Calculated properties

ZnLi₆O₄ (space group Cmcm, #63), (110) surface, against: InP by HSE06, as a correction to r2SCAN (remark: from the mean of two faces 0.7 eV apart) → IP (HSE06) 5.13 eV, HSE06 electron affinity 0.09 eV
AlP (aluminum phosphide) (space group Pbca, #61), (001) surface, against: water by HSE06, as a correction to r2SCAN+rVV10 (remark: about 0.3 eV less on a face of like energy) → IP (HSE06) 6.32 eV, HSE06 electron affinity 3.59 eV
Ra₂Ba₂O₇ (space group Pmma, #51), (401) surface by HSE06, as a correction to r2SCAN+rVV10 (remark: the crystal distorts in a learned potential) → IP (HSE06) 4.32 eV, HSE06 electron affinity 0.32 eV
vacancy-ordered double perovskite cesium hafnium iodide, (111) surface by HSE06, with the vacuum from r2SCAN+rVV10 → IP (HSE06) 6.04 eV, EA (HSE06, most stable surface) 3.07 eV
NiSeO₃ (nickel selenite) (space group Pnma, #62), (001) surface by HSE06, as a correction to r2SCAN+U+rVV10 → IP (HSE06) 7.09 eV, EA (HSE06, most stable surface) 2.64 eV
Cs₆Sb₂Se₇ (space group P2₁, #4), (100) surface by HSE06, as a correction to r2SCAN+rVV10 → IP (HSE06) 3.52 eV, EA (HSE06, most stable surface) 1.29 eV
TlNbO₃ (thallium niobate) (space group P2₁/c, #14), (100) surface, against: water by HSE06, as a correction to r2SCAN+rVV10 → IP (HSE06) 5.33 eV, HSE06 electron affinity 2.10 eV
BeCuRbTe₂ (space group I4̄m2, #119), (116) surface by HSE06, as a correction to r2SCAN+rVV10 (remark: a learned potential puts a cut that couldn't be used 0.06 J/m² lower; the crystal distorts in a learned potential) → IP (HSE06) 4.27 eV, EA (HSE06, most stable surface) 2.02 eV
Cd3ZnTe4 (space group I-42m), (110) surface by HSE06, as a correction to r2SCAN+rVV10 → IP (HSE06) 5.69 eV, EA (HSE06, most stable surface) 3.86 eV
CsLi4AlAs2S (space group Ibam), (010) surface by HSE06, as a correction to r2SCAN+rVV10 → IP (HSE06) 1.29 eV, HSE06 electron affinity -0.98 eV
Nb₂CrSiO₁₀ (space group P4̄, #81), (001) surface by HSE06, as a correction to r2SCAN+rVV10 → IP (HSE06) 9.50 eV, EA (HSE06, most stable surface) 7.45 eV
Tl3InZr2O10 (space group P21/m), (013) surface, against: water by HSE06, as a correction to r2SCAN (remark: about 0.4 eV less on a face of like energy) → IP (HSE06) 7.75 eV, HSE06 electron affinity 5.87 eV
Ba2MoO5 (space group Pna21), (010) surface, against: GaAs by HSE06, as a correction to r2SCAN+U (remark: about 1.0 eV more on a face of like energy) → IP (HSE06) 4.75 eV, HSE06 electron affinity 0.61 eV
MoV₄Ni₂O₁₅ (space group C2/m, #12), (001) surface by HSE06, as a correction to r2SCAN+rVV10 → IP (HSE06) 9.75 eV
Cs6As2Se7 (space group P-1), (111) surface by HSE06, as a correction to r2SCAN+rVV10 (remark: about 0.8 eV more on a face of like energy) → IP (HSE06) 3.68 eV, EA (HSE06, most stable surface) 1.91 eV
SnSO₄F₂ (space group P2₁/c, #14), (010) surface by HSE06, as a correction to r2SCAN+rVV10 → IP (HSE06) 10.89 eV, EA (HSE06, most stable surface) 6.27 eV
TlYSe2 (space group P63/mmc), (0001) surface by HSE06, as a correction to r2SCAN+rVV10 → IP (HSE06) 3.88 eV, EA (HSE06, most stable surface) 2.23 eV
Mo₂W₈V₂O₃₅ (space group P1̄, #2), (001) surface by HSE06, as a correction to r2SCAN+rVV10 → IP (HSE06) 9.32 eV, HSE06 electron affinity 6.96 eV
Sc₂Cr₃O₁₂ (scandium chromate) (space group P1̄, #2), (103̄) surface by HSE06, as a correction to r2SCAN+rVV10 → IP (HSE06) 9.24 eV, EA (HSE06, most stable surface) 5.50 eV
TiBiSbO₆ (space group P312, #149), (0001) surface, against: CdTe by HSE06, as a correction to r2SCAN+rVV10 → IP (HSE06) 5.64 eV, HSE06 electron affinity 2.56 eV
Hf2B2O7 (space group Pnma), (100) surface, against: SiC by HSE06, as a correction to r2SCAN → IP (HSE06) 8.14 eV, HSE06 electron affinity 1.57 eV
Li2VF6 (space group R-3), (0001) surface by HSE06, as a correction to r2SCAN+rVV10 → IP (HSE06) 9.42 eV, EA (HSE06, most stable surface) 6.74 eV
CrScBiO₇ (space group P3̄, #147), (0001) surface by HSE06, as a correction to r2SCAN+rVV10 → IP (HSE06) 9.85 eV, EA (HSE06, most stable surface) 7.78 eV
Cd(OH)F (cadmium hydroxyfluoride) (space group Pnma, #62), (010) surface, atoms: as cut, against: Si by HSE06, as a correction to r2SCAN+rVV10 → IP (HSE06) 7.79 eV, HSE06 electron affinity 4.04 eV
ScClF₂ (space group P4/mmm, #123), (100) surface by HSE06, as a correction to r2SCAN+rVV10 (remark: about 0.5 eV more on a face of like energy) → IP (HSE06) 10.31 eV, EA (HSE06, most stable surface) 4.43 eV
HfSc₂O₅ (space group P1̄, #2), (211) surface, against: GaAs by HSE06, as a correction to r2SCAN (remark: about 0.3 eV less on a face of like energy) → IP (HSE06) 7.53 eV, HSE06 electron affinity 1.75 eV
NiLi₂TeO₆ (space group Pnn2, #34), (100) surface by HSE06, as a correction to r2SCAN+rVV10 → IP (HSE06) 8.61 eV, HSE06 electron affinity 5.87 eV
Mo₇MnCa₂Sr₅NaO₃₂ (space group P4̄, #81), (001) surface by HSE06, as a correction to r2SCAN+rVV10 (remark: from the mean of two faces 0.5 eV apart) → IP (HSE06) 8.29 eV, EA (HSE06, most stable surface) 5.90 eV
BaPb3O4 (space group P-62c), (10-10) surface, against: GaAs by HSE06, as a correction to r2SCAN+rVV10 (remark: the crystal distorts in a learned potential) → IP (HSE06) 4.89 eV, HSE06 electron affinity 2.02 eV
Zn₂NiB₂F₁₄ (space group R3̄, #148), (0001) surface by HSE06, as a correction to r2SCAN+rVV10 → IP (HSE06) 12.38 eV, HSE06 electron affinity 9.02 eV
RbMo2O4F5 (space group Pnma), (001) surface by HSE06, as a correction to r2SCAN+rVV10 (remark: the crystal distorts in a learned potential) → IP (HSE06) 10.11 eV, HSE06 electron affinity 5.47 eV
BiInF8 (space group P-1), (001) surface by HSE06, as a correction to r2SCAN+rVV10 → IP (HSE06) 12.11 eV, EA (HSE06, most stable surface) 7.66 eV